Computed values

We ran DFT (r2SCAN) on Ca6In5Ge in #65 and found that its width of hyperbolic range is 0.00 eV and its mean interband ε2 from 800 to 2500 nm is 36.
We ran DFT (r2SCAN) on La2Rh3IrSi4 in #115 and found that its width of hyperbolic range is 0.00 eV and its mean interband ε2 from 800 to 2500 nm is 37.